crystal & space group & functional & remark & conduction-band effective mass [mₑ] \\
\hline
tetragonal ZnPtSi$_{4}$N$_{4}$ & P4$_{2}$/mcm & optB86b-vdW & - & 1.54 \\
tetragonal ZrNaKCl$_{6}$ & I$\bar{4}$ & r2SCAN & doubtful & 2.58 \\
tetragonal TiRb$_{2}$BrCl$_{5}$ & I4mm & MS1 & doubtful & 3.07 \\
trigonal BiPtLaO$_{6}$ & P312 & r2SCAN & - & 0.95 \\
K2SnWO6 & Fm-3m & LDA & doubtful & 1.70 \\
rhombohedral Pb$_{3}$Mg$_{2}$S$_{5}$ & R$\bar{3}$m & SCAN+rVV10 & - & 0.37 \\
BaSrYAsO6 & F-43m & r²SCAN+D3(BJ)-ATM & - & 0.51 \\
rhombohedral Al$_{4}$P$_{3}$N & R3m & r2SCAN & - & 0.23 \\
monoclinic Cd$_{3}$Zn$_{2}$SeS$_{4}$ & Cm & PBEsol & - & 0.12 \\
NaAlS2 & C2/c & r2SCAN & - & 0.30 \\
rhombohedral PbIn$_{2}$BaCl$_{6}$ & R3 & PBEsol & - & 1.21 \\
Pb4Br4ICl3 & Cm & HSE06 & - & 0.64 \\